DFT results

| Formula | Space group | Functional | Electron mobility at 300 K (in the basal plane) [cm²/(V s)] |
|---|---|---|---|
| BAs | R-3m, no. 166 | PBEsol on HSE06 bands + SOC | 861.8 |